Simulation summary

one HF molecule on free-standing graphene with a trivacancy; rev-vdW-DF2 on r²SCAN+rVV10 geometries (remark: r2SCAN+rVV10 missed its lab check on the few such cases measured; the molecule can also react with the sheet); E_ads (physisorption, negative = bound): -0.202 eV
atomic N on the Al-terminated γ-TiAl(110) surface, indices of the four-atom cell, 1.5 N atoms/nm², most stable site; RPBE on rescaled rev-vdW-DF2 geometries (remark: the same calculation in rev-vdW-DF2 missed its lab check on pure metals); Ead of N with μ_N = E(NH3) − (3/2) E(H2) (gas-phase molecules, negative if exothermic): -0.73 eV
H-terminated GaN(000-1), reaction AlCH3(g) → AlCH3* (adsorption of a growth species), θ_H = 0.75 ML, cell area 1.05 nm²; RPBE//r²SCAN+rVV10 (remark: not checked against measurements); adsorbate binding energy Eb (negative if bound): -0.91 eV
N/NbSi2(10-12) (Si-terminated surface), 1.0 N/nm², most stable site; BEEF-vdW on rescaled rev-vdW-DF2 geometries (remark: the same calculation in rev-vdW-DF2 missed its lab check on pure metals); Ead of N with μ_N = E(NH3) − (3/2) E(H2) (gas-phase molecules, negative if exothermic): -0.28 eV
InSb(110) clean surface, reaction InCH3(g) → InCH3* (adsorption of a growth species), 1.80 nm² simulation cell; HSE06-D3(BJ)//r²SCAN+rVV10 (remark: not checked against measurements); adsorbate binding energy Eb (negative if bound): -1.73 eV
clean InN(10-10), reaction InCH3(g) → InCH3* (adsorption of a growth species), 1.61 nm² cell; HSE06-D3(BJ)//r²SCAN+rVV10 (remark: not checked against measurements); adsorbate binding energy Eb (negative if bound): -2.67 eV
atomic S on the Al/Ru-terminated RuAl(110) surface, 1.3 S atoms/nm², most stable site; BEEF-vdW on rescaled rev-vdW-DF2 geometries (remark: the same calculation in rev-vdW-DF2 missed its lab check on pure metals); reaction energy for H2S(g) → S(ads) + H2(g) (negative if exothermic): -2.00 eV
atomic F on the Si-terminated C49-TiSi2(021) surface, axes a < c < b, 1.2 F atoms/nm², most stable site; rev-vdW-DF2 (remark: this method missed its lab check on pure metals; the real surface would probably be partly covered by its own adatoms); adsorption energy of F from gaseous HF with release of ½ H2(g), negative for exothermic adsorption: -1.29 eV